DFT results

HSE06 hybrid DFT gives a (1 1 0) slab of FeMn2Ni2Pd [P4mm] (7.7 Å thick film) a magnetic moment of 2.3 Bohr magnetons per atom.